Formula & Space group & System & Theory & Total magnetic moment per cell [μB] & Largest single-site spin moment (m_max) [μB] \\
\hline
sodium magnesium iridium hydride NaMgIrH₆ & F-43m & substitutional Mn impurity at the Ir site (Mn_Ir), substituted fraction x = 1/4 & LDA & 2 & 1.845 \\
defect chalcopyrite MnGa₂Se₄ & - & substitutional Ag impurity at the Mn site (Ag_Mn), substituted fraction x = 1/5 & vdW-DF-cx & 19.07 & 4.349 \\